First-principles data

We ran r²SCAN on RbBiF₄ (R3̄m) (remark: doubtful) and found that its m_e* is 1.30 m₀.

We ran GGA-PBEsol on LiC (Immm) (ε_biax = -0.75% in the (100) plane) and found that its m_e* is 0.56 m₀.

We ran GGA-PBE on Al₄As₃Sb (R3m) and found that its m_e* is 0.10 m₀.

We ran LAK on a two-dimensional (2D) nanosheet of magnesium alanate (MgAl₂H₈) and found that its m_e* is 0.54 m₀.

When Cd₄Zn₂SSe₅ (P3m1) (ε_biax = -1% in the (0001) plane) is calculated with r²SCAN, the m_e* is 0.11 m₀.

We ran GGA-PBEsol on rosiaite-type strontium metaantimonate and found that its m_e* is 0.40 m₀.

When Cs₂PtC₂ (P3̄m1) (ε_biax = -2.25% in the (101̄0) plane) is calculated with GGA-PBE, the m_e* is 0.29 m₀.

When Li₅HfP₃ (C2/c) is calculated with DFT-LDA (remark: doubtful), the m_e* is 0.43 m₀.

We ran r²SCAN on PbCdTe₂ (I4/mcm) and found that its m_e* is 0.21 m₀.

When Ga₅AlP₆ (Cm) (ε_biax = +2% in the (001) plane) is calculated with GLLB-SC, the m_e* is 0.19 m₀.

When HfTiSiGeO₈ (I4̄m2) (same cell size and shape as HfZrSiGeO₈) is calculated with GGA-PBE (remark: doubtful), the m_e* is 3.58 m₀.

We ran rev-vdW-DF2 on Li₄TaBiNb₂O₁₂ (R3) (-1.5% strain applied along the [0001] axis) and found that its m_e* is 2.27 m₀.